{"formula": "GaOY3", "sg": "Pnma", "xc": "DFT (r2SCAN)", "ΔH_f [eV atom⁻¹]": -1.55}
{"formula": "BaBi2O4", "sg": "C2/m", "xc": "DFT (r2SCAN)", "ΔH_f [eV atom⁻¹]": -1.83}
{"formula": "C3TiV2", "sg": "P-3m1", "xc": "DFT (r2SCAN)", "ΔH_f [eV atom⁻¹]": -0.69}
{"formula": "HgP2", "sg": "P63/mmc", "xc": "optB86b-vdW", "ΔH_f [eV atom⁻¹]": 0.02}
{"formula": "Ni4O5Zn", "sg": "C2/m", "xc": "DFT (r2SCAN)", "ΔH_f [eV atom⁻¹]": -1.23}
{"formula": "HfRe", "sg": "Pm-3m", "xc": "DFT (r2SCAN)", "ΔH_f [eV atom⁻¹]": -0.34}
{"formula": "4H-Ba0.5Sr0.5MnO3", "xc": "r2SCAN+U", "ΔH_f [eV atom⁻¹]": -2.54}
{"formula": "Al4Ti2Y", "sg": "I4/mmm", "xc": "DFT (r2SCAN)", "ΔH_f [eV atom⁻¹]": -0.48}
{"formula": "AgBaP", "sg": "P63/mmc", "xc": "r2SCAN+rVV10", "ΔH_f [eV atom⁻¹]": -0.89}
{"formula": "Cd3BeTe4", "sg": "P-43m", "xc": "hybrid DFT (HSE06)", "ΔH_f [eV atom⁻¹]": -0.53}
{"formula": "Al3Au8La3", "sg": "C2/m", "xc": "DFT (r2SCAN)", "ΔH_f [eV atom⁻¹]": -0.79}
{"formula": "AlC2Cr3", "sg": "P-6m2", "xc": "DFT (r2SCAN)", "ΔH_f [eV atom⁻¹]": -0.02}
{"formula": "CaPo", "sg": "Fm-3m", "xc": "hybrid DFT (HSE06)", "ΔH_f [eV atom⁻¹]": -1.59}
{"formula": "GaO3Si", "sg": "C2/c", "xc": "r2SCAN+rVV10", "ΔH_f [eV atom⁻¹]": -2.37}
{"formula": "GeHfSe", "sg": "P4/nmm", "xc": "DFT (r2SCAN)", "ΔH_f [eV atom⁻¹]": -1.04}
{"formula": "wolframite-type ScTaO4", "sg": "P2/c", "xc": "DFT (r2SCAN)", "ΔH_f [eV atom⁻¹]": -3.49}
{"formula": "AuNSc3", "sg": "Imma", "xc": "DFT (r2SCAN)", "ΔH_f [eV atom⁻¹]": -1.33}
{"formula": "AlNOZn", "sg": "Pca21", "xc": "r2SCAN+rVV10", "ΔH_f [eV atom⁻¹]": -1.73}
{"formula": "FeLi11O28W7", "sg": "Cm", "xc": "r2SCAN+U", "ΔH_f [eV atom⁻¹]": -2.29}
{"formula": "FGe4Na5Nd4O16", "sg": "I-4", "xc": "r2SCAN+rVV10", "ΔH_f [eV atom⁻¹]": -2.67}
{"formula": "Al8GeO14", "sg": "Pmc21", "xc": "DFT (r2SCAN)", "ΔH_f [eV atom⁻¹]": -3.02}
{"formula": "CaSmAlO4", "sg": "I4mm", "xc": "DFT (r2SCAN)", "ΔH_f [eV atom⁻¹]": -3.49}
{"formula": "ordered Ba0.5Ca0.5Br2", "sg": "P2/c", "xc": "r2SCAN+rVV10", "ΔH_f [eV atom⁻¹]": -2.40}
{"formula": "Li2MnV(PO4)2F2", "sg": "P-1", "xc": "r2SCAN+U", "ΔH_f [eV atom⁻¹]": -2.65}